First-principles data

DFT (PBEsol) predicts that half-Heusler CuMgSb (species: N2, one step: N2) has an energy release (−ΔE) on reactive uptake of N2 of 1.59 eV per molecule and a N2 mass uptake (step 1) of 2.2 %.

r2SCAN meta-GGA predicts that HgCuF8 [P-1, no. 2] has an enthalpy of formation of -1.08 eV per atom.

r²SCAN+rVV10 predicts that Cd2AsSe4F [Pbcn, no. 60] has an enthalpy of formation of -0.74 eV per atom.

r²SCAN+U gives BeCuO2 [Pna2_1, no. 33] an enthalpy of formation of -1.78 eV per atom.

r2SCAN meta-GGA gives Ga4Ge3 [P-4m2, no. 115] a net magnetic moment μ of 0.00 μB/atom.

r²SCAN+rVV10 gives MoAgCsS4 [P4/n, no. 85] a G of 10 GPa and a Young's modulus E of 27 GPa.

r2SCAN meta-GGA predicts that the (010) surface of OsTiBiO6 [Pna2_1, no. 33] has an E_surf of 0.95 J/m2.

r²SCAN+rVV10 predicts that BiNi2Mg [P3, no. 143] (remark: the magnetic order is undecided) has a maximum local moment m_max of 0.80 μB, a spontaneous magnetization of 0.12 T, an absolute spin polarisation at the Fermi level of 26 % and an energy by which FM order is favored over the best competing order of 0.0 meV per magnetic atom.

r2SCAN meta-GGA gives K2Ba2OTe2 [I4/mmm] an enthalpy of formation of -1.89 eV per atom.

r2SCAN meta-GGA predicts that Co3ScGe3 [C2/m, no. 12] has a net magnetic moment μ of 0.00 μB/atom.

r2SCAN meta-GGA predicts that Cr4Nb2C3 [C2/m, no. 12] has a calculated density of 7.27 g/cc, an energy above the convex hull of competing phases of 212 meV per atom, a crystal binding energy relative to isolated atoms of 5.59 eV per atom and an electronic DOS g(EF) of 0.53 per eV per atom.

Experimentally, InSe (phase not stated) has a formation enthalpy of -28.2 kcal/mol (298 K, combustion calorimetry). r²SCAN+rVV10 gives InSe [P42/m] an enthalpy of formation of -0.60 eV per atom.

r2SCAN meta-GGA gives Zn2Sr2SiN4 [I-42m, no. 121] a volume of 16.2 Å^3/atom.

r2SCAN meta-GGA predicts that Pd15Si8 [P6_3/m, no. 176] (without spin polarization) has a volume of 14.1 Å^3/atom.

r²SCAN+rVV10 gives ZnSbCl7 [P2_1/c, no. 14] a volume of 26.4 Å^3/atom.

HSE06 hybrid DFT gives V3NbO4 [P4mm, no. 99] a calculated band gap Eg of 1.06 eV.